Simulation summary

glassy InGaZnO4, O atom (bonded to 2 In and 2 Ga; 3.08 Å from the defect) at interstitial H (charge +1; as a hydroxyl; nearest metals Zn at 2.2 Å, In at 2.6 Å, Ga at 2.7 Å, In at 2.8 Å and Ga at 2.9 Å)
functional: HSE06 on r2SCAN geometries
remark: such values missed their lab check; a learned potential made the glass
C_Q(¹⁷O): -2.73 MHz